{"compound": "La7Co2In3", "space_group": "Cmmm", "method": "r²SCAN", "unscreened plasma energy of free electrons [eV]": 2.61, "least unscreened plasma energy over polarisations [eV]": 1.71, "lowest plasmon [eV]": 10.93, "plasmonic quality −ε1/ε2 at 633 nm": 0.12, "sunlight absorbed by an opaque piece [%]": 40, "daylight through a 10 nm film [%]": 25}